Relaxed structures from a DFT study of an O vacancy holding one H in amorphous In-Ge oxide (In:Ge = 5:1)

They can include metastable forms and reference structures, such as a clean host or a free molecule. Learned potentials proposed many of the starting structures, and made any amorphous part.

A periodic cell (Ge10HIn50O94, charge +1), relaxed in HSE06:
155
Lattice="12.6994 0 0 0 12.6994 0 0 0 12.6994" pbc="T T T"
In 6.059 3.09 0.174
In 9.289 3.131 0.172
In 8.901 9.279 0.345
In 0.138 10.511 0.298
O 4.141 3.975 0.487
O 0.4 8.432 0.516
O 12.256 12.571 0.523
O 9.532 7.109 0.837
O 7.154 12.683 0.819
O 12.35 5.892 0.88
In 3.268 1.853 0.959
O 6.825 5.83 1.127
O 3.379 9.096 1.167
In 3.376 11.146 1.169
Ge 6.32 11.206 1.225
O 1.607 3.222 1.419
In 12.278 3.894 1.405
O 7.644 2.755 1.555
In 11.449 7.637 1.623
O 10.071 4.335 1.743
O 7.387 9.895 1.71
O 10.574 9.568 1.782
Ge 11.324 0.397 1.911
In 5.065 6.712 1.951
O 9.806 12.236 1.98
O 2.785 0.193 2.145
O 11.276 2.107 2.058
In 2.948 4.611 2.144
O 1.293 10.489 2.12
In 8.552 5.815 2.239
O 2.957 6.647 2.304
In 8.232 0.797 2.385
O 4.798 2.226 2.485
In 1.828 8.422 2.462
O 5.205 11.498 2.542
O 4.911 4.902 3.237
O 12.047 12.277 3.302
In 6.453 3.344 3.42
O 12.627 7.676 3.362
O 5.419 8.172 3.356
In 10.209 10.762 3.531
In 1.492 11.971 3.522
O 8.099 7.407 3.615
In 10.038 3.302 3.715
In 4.821 0.596 3.753
O 8.215 4.441 3.777
In 7.025 9.392 3.754
O 6.934 1.196 3.918
O 12.127 4.135 3.863
O 8.139 11.116 3.977
O 2.291 4.234 4.139
O 9.72 1.285 4.179
O 2.351 9.035 4.46
Ge 0.83 3.493 4.728
O 3.491 11.99 4.703
O 0.745 1.746 4.758
O 10.397 6.648 4.756
Ge 11.805 7.794 4.896
In 4.115 8.184 4.941
O 11.036 9.352 5.013
In 4.096 4.522 5.165
Ge 8.73 7.159 5.23
In 11.665 0.554 5.28
In 8.165 0.03 5.395
O 3.743 1.977 5.421
O 0.787 11.989 5.499
O 6.187 3.601 5.56
O 5.338 9.855 5.569
O 10.251 11.769 5.556
O 10.004 3.635 5.805
O 8.297 8.787 5.815
O 5.697 0.065 5.964
O 4.351 6.457 5.955
In 2.235 0.702 6.151
In 11.436 5.03 6.174
In 1.274 9.918 6.201
Ge 4.576 11.407 6.159
O 12.485 6.968 6.268
O 0.644 4.079 6.383
O 8.375 6.1 6.552
In 8.132 3.925 6.703
In 5.259 2.236 6.816
In 9.968 10.092 6.81
O 8.045 1.413 6.987
O 8.052 11.232 7.036
O 3.005 11.393 7.053
O 3.92 4.107 7.243
In 6.74 9.566 7.291
O 11.639 1.218 7.354
In 5.274 5.876 7.753
O 1.648 1.713 7.867
O 6.39 7.625 7.87
O 5.361 11.026 7.909
O 10.186 8.253 7.959
In 2.068 4.025 8.147
O 6.702 4.468 8.184
O 11.02 5.349 8.155
In 9.696 1.429 8.281
O 2.665 8.681 8.269
In 6.977 12.548 8.402
In 12.001 7.098 8.452
In 8.365 7.384 8.47
O 5.69 1.543 8.634
O 1.43 6.111 8.627
O 11.067 10.866 8.592
Ge 0.057 1.691 8.694
O 9.161 3.431 8.661
H 1.177 8.893 8.761
In 3.515 10.582 8.965
O 0.238 8.83 9.143
Ge 2.634 7.227 9.245
O 7.859 9.522 9.205
O 0.431 3.392 9.344
O 4.093 6.27 9.469
O 1.412 11.112 9.521
O 8.908 12.655 9.527
Ge 12.486 10.513 9.568
O 11.147 1.967 9.718
In 11.077 4.135 9.834
O 3.398 12.507 9.949
In 7.701 4.085 9.996
O 0.412 0.593 10.145
O 3.26 3.287 10.101
In 9.583 10.405 10.105
O 8.17 6.317 10.235
In 4.541 1.474 10.31
O 4.612 9.446 10.296
O 6.348 12.267 10.394
O 11.788 6.285 10.549
O 2.19 7.773 10.884
In 6.493 10.192 10.853
Ge 1.905 12.476 10.855
O 11.8 10.821 11.136
In 1.437 3.178 11.339
O 6.068 4.666 11.251
In 3.955 5.023 11.295
O 10.04 8.694 11.322
O 9.639 4.504 11.353
In 7.994 0.349 11.504
O 7.606 2.499 11.458
In 9.93 6.644 11.462
In 11.614 1.089 11.608
O 1.93 5.116 11.751
In 6.677 6.608 11.848
O 8.449 10.954 11.764
O 2.096 1.266 11.914
In 0.656 6.701 11.916
O 7.109 8.548 12.026
In 3.805 8.638 11.962
O 12.16 3.086 12.073
O 1.992 11.238 12.135
O 4.876 1.498 12.304
O 9.756 1.171 12.455
O 4.648 6.809 12.459
O 5.2 10.781 12.651

A periodic cell (Ge10HIn50O94, charge +1), relaxed in r2SCAN:
155
Lattice="12.6994 0 0 0 12.6994 0 0 0 12.6994" pbc="T T T"
O 5.144 10.97 0.091
In 6.166 3.656 0.184
In 9.275 3.294 0.253
In 0.117 10.415 0.296
In 8.873 9.275 0.444
O 12.2 12.468 0.492
O 4.347 4.717 0.641
O 0.417 8.379 0.648
O 9.505 7.087 0.915
O 7.088 0.105 0.954
In 3.307 1.721 1.016
O 12.461 5.85 1.038
O 3.397 8.981 1.14
O 6.885 5.486 1.222
O 1.819 3.293 1.272
In 3.346 11.058 1.279
Ge 6.327 11.293 1.358
In 5.11 6.688 1.46
O 7.679 2.801 1.643
In 12.395 3.859 1.553
O 7.359 9.929 1.734
O 10.141 4.323 1.883
In 11.379 7.46 1.874
O 10.627 9.505 1.864
Ge 11.381 0.298 1.969
O 9.824 12.188 2.035
O 11.394 2.018 2.107
O 1.364 10.456 2.148
O 2.827 0.123 2.264
In 8.317 0.891 2.431
In 3.203 4.475 2.419
In 8.565 5.819 2.396
In 1.853 8.372 2.47
O 4.582 2.342 2.592
O 3.099 6.633 2.646
O 5.243 11.399 2.734
O 5.434 8.03 3.034
In 6.501 3.359 3.442
O 0.072 7.856 3.416
O 12.131 12.207 3.37
In 10.141 10.643 3.544
O 4.991 4.821 3.56
O 8.103 7.556 3.648
In 1.524 11.806 3.69
In 4.78 0.592 3.76
In 10.155 3.206 3.776
O 12.266 3.937 3.84
In 6.796 9.364 3.756
O 6.881 1.231 3.902
O 8.309 4.385 4.01
O 10.581 6.686 4.015
O 8.12 10.924 4.057
O 9.688 1.16 4.218
O 2.356 4.028 4.321
In 4.068 7.631 4.501
O 2.48 8.956 4.595
O 3.456 11.938 4.737
O 0.827 1.559 4.921
Ge 0.858 3.34 4.882
Ge 11.883 7.75 4.913
Ge 9.117 7.382 5.069
O 10.366 8.815 5.188
In 11.741 0.36 5.417
In 4.185 4.202 5.43
In 8.161 12.53 5.386
O 5.383 9.624 5.542
O 10.393 11.502 5.516
O 3.897 1.86 5.64
H 0.01 9.057 5.614
O 6.293 3.444 5.678
O 0.816 11.701 5.712
O 5.79 12.489 5.702
O 10.156 3.334 5.89
O 4.374 6.314 5.966
Ge 4.637 11.18 6.051
O 9.306 6.027 6.247
In 2.303 0.567 6.301
O 12.233 6.754 6.3
O 8.023 8.261 6.27
In 8.199 4.074 6.402
In 1.612 9.655 6.428
O 0.618 3.938 6.525
In 11.36 4.865 6.466
In 5.745 1.742 6.7
O 7.952 1.099 7.013
In 9.968 10.024 7.013
O 8.124 11.053 7.008
O 3.058 11.231 7.024
O 11.627 1.126 7.443
O 4 4.166 7.511
In 6.736 9.459 7.481
In 5.186 5.991 7.818
O 5.399 11.046 7.847
O 7.106 5.209 7.872
O 1.651 1.611 7.972
O 2.892 8.714 7.969
In 8.454 6.939 8.055
In 9.657 1.515 8.279
In 2.137 4.002 8.293
O 10.091 8.286 8.263
O 0.235 9.028 8.345
O 8.84 3.381 8.401
O 10.984 5.3 8.44
O 1.291 6.193 8.538
In 11.936 7.165 8.538
O 6.35 7.689 8.565
In 7.133 12.324 8.628
O 5.796 1.417 8.666
O 11.033 10.974 8.659
Ge 0.048 1.669 8.78
In 3.588 10.653 8.975
Ge 2.431 7.404 9.071
O 3.898 6.46 9.431
O 7.654 10.179 9.376
Ge 12.555 10.388 9.414
O 0.556 3.344 9.482
O 1.463 11.124 9.47
O 8.968 0.105 9.69
O 11.128 2.108 9.749
In 7.81 4.253 9.935
O 3.433 12.554 10.011
O 8.304 6.411 10.097
O 0.352 0.551 10.241
O 3.314 3.305 10.223
In 11.42 4.259 10.199
In 9.607 10.478 10.25
O 4.643 9.56 10.347
In 4.706 1.479 10.396
O 6.291 12.511 10.649
O 11.784 6.439 10.68
In 6.371 7.195 10.713
O 1.904 8.038 10.672
O 6.044 4.999 10.879
Ge 1.902 12.417 10.873
In 6.457 10.416 11.125
O 11.953 10.531 11.053
In 3.943 5.173 11.225
O 9.693 4.578 11.371
O 7.606 2.758 11.525
In 1.596 3.171 11.547
In 9.817 6.741 11.5
O 10 8.781 11.45
In 8.008 0.523 11.65
O 1.899 5.226 11.593
In 11.579 1.163 11.66
In 3.489 8.807 11.833
O 8.497 11.101 11.946
O 2.095 1.148 12.02
In 0.644 6.758 12.025
O 7.091 8.598 12.002
O 12.227 3.16 12.127
O 4.66 7.087 12.086
O 2.046 11.1 12.121
O 4.865 2.063 12.364
O 9.751 1.307 12.581

A periodic cell (Ge10HIn50O94, charge +1), relaxed in HSE06:
155
Lattice="12.6994 0 0 0 12.6994 0 0 0 12.6994" pbc="T T T"
O 5.153 10.94 0.07
In 9.252 3.281 0.249
In 6.151 3.63 0.152
In 8.862 9.286 0.4
In 0.168 10.489 0.351
O 4.363 4.715 0.618
O 12.222 12.55 0.555
O 0.392 8.422 0.687
O 7.095 0.096 0.934
O 9.519 7.113 0.888
In 3.28 1.747 0.951
O 12.486 5.898 1.114
O 3.356 9.007 1.135
O 6.912 5.452 1.224
O 1.788 3.302 1.275
In 3.37 11.063 1.288
Ge 6.331 11.289 1.326
In 5.153 6.631 1.421
O 7.649 2.801 1.613
In 12.378 3.892 1.559
O 7.356 9.934 1.721
In 11.386 7.541 1.838
O 10.122 4.326 1.853
O 10.571 9.527 1.858
Ge 11.338 0.364 1.985
O 9.8 12.24 2.032
O 11.337 2.076 2.141
O 2.848 0.156 2.218
O 1.379 10.498 2.183
In 3.216 4.43 2.409
In 8.601 5.831 2.371
In 8.232 0.907 2.458
O 4.481 2.422 2.538
In 1.845 8.39 2.484
O 3.067 6.601 2.583
O 5.23 11.44 2.676
O 5.458 7.981 2.975
In 6.497 3.427 3.421
O 12.113 12.294 3.377
O 12.697 8.051 3.502
In 10.128 10.69 3.498
O 4.972 4.853 3.584
O 8.102 7.567 3.634
In 1.524 11.959 3.617
In 4.744 0.656 3.697
In 6.774 9.357 3.727
O 6.738 1.333 3.84
In 10.127 3.204 3.769
O 12.257 3.95 3.853
O 10.514 6.593 3.896
O 8.304 4.407 3.978
O 8.126 10.909 4.051
O 9.508 1.18 4.185
O 2.361 4.06 4.334
In 4.086 7.421 4.367
O 2.597 8.856 4.498
O 3.513 11.984 4.71
Ge 11.745 7.513 4.826
O 0.857 1.59 4.905
Ge 0.864 3.361 4.874
Ge 9.04 7.369 5.086
O 10.395 8.686 5.22
In 8.209 12.465 5.418
In 11.86 0.277 5.491
In 4.187 4.18 5.46
O 5.464 9.676 5.509
O 10.464 11.453 5.483
O 3.941 1.875 5.624
O 0.922 11.773 5.621
O 6.306 3.46 5.685
O 5.874 12.496 5.681
O 10.12 3.338 5.875
O 4.395 6.297 5.963
Ge 4.705 11.21 6.008
O 9.31 6.017 6.224
O 12.241 6.685 6.241
In 2.362 0.593 6.278
O 7.944 8.199 6.256
H 0.076 9.177 6.267
In 1.756 9.629 6.25
In 8.183 4.104 6.399
O 0.619 3.924 6.527
In 11.371 4.785 6.517
In 5.81 1.72 6.647
O 7.977 1.024 7.035
In 10.065 9.977 7.005
O 8.226 10.981 7
O 3.113 11.194 6.954
O 11.613 1.108 7.444
O 3.96 4.202 7.519
In 6.757 9.477 7.465
In 5.143 6.024 7.841
O 5.424 11.059 7.823
O 1.636 1.552 7.946
O 7.079 5.242 7.856
In 8.405 6.936 8.038
O 2.809 8.744 8.013
O 10.082 8.207 8.18
In 9.654 1.522 8.293
In 2.12 4.107 8.33
O 8.766 3.351 8.381
O 10.989 5.221 8.471
O 5.757 1.386 8.611
O 1.258 6.177 8.581
In 11.862 7.084 8.606
O 6.343 7.715 8.575
In 7.132 12.326 8.625
O 11.115 10.804 8.702
Ge 0.065 1.65 8.769
In 3.568 10.652 8.931
O 0.279 8.712 9.016
Ge 2.315 7.466 9.131
O 3.821 6.492 9.411
O 7.652 10.213 9.359
O 0.563 3.321 9.465
O 1.452 11.076 9.527
Ge 12.574 10.282 9.608
O 8.989 0.081 9.677
O 11.142 2.097 9.735
In 7.811 4.258 9.938
O 3.416 12.558 9.974
O 8.322 6.406 10.081
O 0.357 0.547 10.229
O 3.309 3.347 10.214
In 9.589 10.512 10.242
In 4.686 1.49 10.343
In 11.424 4.217 10.258
O 4.633 9.614 10.329
O 6.308 12.535 10.633
In 6.409 7.191 10.7
O 6.04 5.015 10.843
O 11.775 6.35 10.767
O 2.007 7.96 10.83
Ge 1.903 12.421 10.858
In 6.45 10.437 11.087
In 3.933 5.215 11.199
O 11.925 10.679 11.184
O 9.663 4.561 11.368
O 9.987 8.784 11.395
O 7.592 2.755 11.507
In 1.592 3.192 11.523
In 9.816 6.736 11.497
In 8.017 0.526 11.641
O 1.901 5.222 11.643
In 11.604 1.147 11.654
In 3.594 8.812 11.855
O 8.482 11.107 11.934
O 2.09 1.183 11.972
O 7.099 8.624 11.955
O 12.229 3.156 12.125
In 0.656 6.763 12.072
O 4.727 7.086 12.083
O 2.05 11.17 12.157
O 4.849 2.055 12.312
O 9.766 1.321 12.527
